Computed values

Within r²SCAN+rVV10, AuLa2 (Pnma) is found to have a ΔHf of -0.61 eV per atom.
Within DFT-r2SCAN, AlCoCe (C2/m) is found to have a magnetic moment per atom of 0.00 μB/atom.
Within a test of r²SCAN's magnetic order (no splitting calculated), rhodium trioxide (RhO3) (R-3c) is found to have a HSE06 mean altermagnetic band splitting of 0.000 eV.
CuNa6F8 (P-6m2) was studied in DFT-r2SCAN, where its cell volume per atom equals 12.5 Å^3/atom.
Pb2ZnNiLa2 (P3m1) was studied in DFT-r2SCAN, where its modulus of elasticity in shear equals 33 GPa and its elastic modulus equals 84 GPa.
Within r²SCAN+rVV10, LiMn2VO6 (R3) is found to have a calculated density of 4.61 g/cm³, an E_compound − E_competing phases of 26 meV per atom and a cohesive energy of the solid of 5.39 eV per atom.
Within DFT-r2SCAN, lithium iron nitride (Li3FeN2) (Cm) is found to have a magnetic moment per atom of 0.00 μB/atom.
Within DFT-PBE, VCl2·2H2O (C2/m) is found to have a site magnetic moment (max.) of 2.17 Bohr magnetons, a magnetic polarization J of 0.00 T and an energy gain of the FM state over the most stable alternative spin configuration of -86 meV per magnetic atom.
Within r²SCAN+rVV10, ZnRb2SiS4 (I-4) is found to have a cell volume per atom of 25.3 Å^3/atom.
Within r²SCAN+rVV10, Bi6SrNa (Fm-3m) is found to have a cell volume per atom of 30.6 Å^3/atom.
TbSF (P4/nmm) was studied in DFT-r2SCAN, where its calculated density equals 7.11 g/cm³ and its E_compound − E_competing phases equals -31 meV per atom. Experiment gives it a density of 7.04 g/cm³ (tetragonal PbFCl type, X-ray density).
NbSe2Br2 (C2/m) was studied in r²SCAN+D4, where its ΔHf equals -0.91 eV per atom.